Computed values

| compound | space group | system | experimental value | method | remark | formation enthalpy [eV/atom] |
|---|---|---|---|---|---|---|
| Al3 Co1 Ni2 Pt2 | R3m, #160 | - | - | DFT (LDA) | doubtful: it includes the strain energy of another functional's geometry | -0.64 |
| Ca1 Cd1 Ga3 | I-4m2, #119 | - | - | OFR2 | doubtful: it includes the strain energy of another functional's geometry | -0.36 |
| LaAgCdP2 | P3m1 | - | - | DFT-HSE06 | - | -0.82 |
| CaRhO | P42/mmc | - | - | optB88-vdW | doubtful: it includes the strain energy of another functional's geometry | -1.53 |
| In1 Nb3 | Pm-3n, #223 | - | - | DFT-PBEsol | - | -0.02 |
| Be1 Cu2 S2 Se2 Si1 | Pm, #6 | (2,2) superlattice | - | PET-MAD-S 1.6 (machine-learned potential) | - | -0.56 |
| Mn1 Ta2 W1 | P4/mmm, #123 | - | - | DFT-PBEsol | - | -0.14 |
| CsCl-type RuSi | Pm-3m, #221 | - | RuSi (phase not stated): formation enthalpy -84.098 kJ/mol | PET-MAD-S 1.6 (machine-learned potential) | - | -0.66 |
| RhLiZnGa | P-1 | 2 + 2 superlattice | - | PET-OMAD-S (machine-learned potential) | - | -0.43 |
| Bi2 O8 Ta1 V1 | P2/c, #13 | (2,2) superlattice | - | DFT-r2SCAN | - | -2.21 |
| Sr2OTe | P4/nmm | - | - | DFT-r2SCAN | doubtful: two programs disagree under PBEsol | -2.52 |
| Al1 La1 Se1 Te1 | Pm, #6 | (3,3) superlattice | - | DFT-r2SCAN | - | -1.37 |
| Pt1 Ru1 V2 | Pmmm, #47 | (4,4) superlattice | - | SevenNet-l3i5 (machine-learned potential) | - | -0.35 |
| Al1 Co4 Fe2 Ga1 | Pmmn, #59 | (2,2) superlattice | - | DFT-r2SCAN | - | -0.34 |
| Pt1 Sn1 Zr2 | Amm2, #38 | (3,3) superlattice | - | DFT-HSE06 | doubtful: it includes the strain energy of another functional's geometry | -0.86 |
| B2 Ti1 V1 | Pmc2_1, #26 | (2,2) superlattice | - | DFT-PBEsol | - | -0.89 |
| Cu1 S2 Sc1 | I-42d, #122 | - | - | DFT-HSE06 | - | -1.34 |
| Nb1 Pd2 Ta1 | Pmma, #51 | (1,1) superlattice | - | revTPSS | doubtful: it includes the strain energy of another functional's geometry | -0.31 |
| CuRuAl2 | P4/mmm | 3 + 3 superlattice | - | DFT (LDA) | doubtful: it includes the strain energy of another functional's geometry | -0.45 |
| Au1 C2 Rb1 | P4/mmm, #123 | - | - | DFT-r2SCAN | - | 0.07 |
| Ni1 Pt1 Ru1 V1 | Pmmm, #47 | - | - | RPA@r²SCAN | - | -0.32 |
| YLuH2ClI3 | P3m1 | 2 + 2 superlattice | - | optB88-vdW | doubtful: it includes the strain energy of another functional's geometry | -1.60 |
| Ni1 Pt1 Zn6 | P4/mmm, #123 | (1,1) superlattice | - | optB88-vdW | - | -0.37 |
| Pt1 S1 Te1 | P3m1, #156 | - | - | RPA@r²SCAN | - | -0.39 |
| Co2 Mn2 Ti1 Zr1 | Imm2, #44 | (1,1) superlattice | - | DFT-r2SCAN | doubtful: it relaxed to a cell whose proportions differ from the given one's by over 8% | -0.28 |
| Cr4 Hf1 Ti1 | F-43m, #216 | (1,1) superlattice | - | r²SCAN+rVV10 | - | 0.08 |
| Pb2 Sr1 | P-3m1, #164 | - | - | RPA@r²SCAN | - | -0.41 |
| Ba1 Cu1 Sb1 | P6_3/mmc, #194 | - | - | WC | - | -0.71 |
| C4 Hf1 Nb1 Si2 | Pm, #6 | (1,1) superlattice | - | PET-MAD-S 1.6 (machine-learned potential) | - | -0.15 |
| Fe1 Ni5 | Cmmm, #65 | - | - | r²SCAN-L | doubtful: it includes the strain energy of another functional's geometry | -0.06 |
| Bi2 Ga2 Sn1 | I4/mmm, #139 | - | - | DFT-HSE06 | doubtful: it includes the strain energy of another functional's geometry | 0.15 |
| L12 MnNi3 | Pm-3m | - | - | WC | doubtful: it includes the strain energy of another functional's geometry | -0.11 |